Calculated properties

[PBEsol ΔSCF on r2SCAN+rVV10 geometries] Mo(110) surface with a 1/2 ML (2×1) oxygen overlayer in threefold sites, surface Mo atom (bonded to O and 10 Mo, and to C of the adsorbate; 1.2 Å below the adsorbate-free surface's top heavy atom) beside intact adsorbed 3-hexyne, adsorption density 0.89 nm⁻² (remark: its lab check passed, but had no case like this; a bond of the surface opens): core-level Mo 3d5/2 binding energy (from the Fermi level, calibrated to one measured line) = 227.91 eV, core-level Mo 3d5/2 binding-energy shift (relative to the substrate's own line) = 0.01 eV